Simulation summary

crystal	symmetry	theory	compression modulus [GPa]
Al6Mo8ReN18	Amm2	r2SCAN	287
WNiPt	Pmmn	r2SCAN	290